| Compound | Space group | Theory | E_g (r2SCAN starting point of G0W0) [eV] |
|---|---|---|---|
| Cd₂Si₂As₃P | C2 | derived from DFT (r²SCAN) | 1.38 |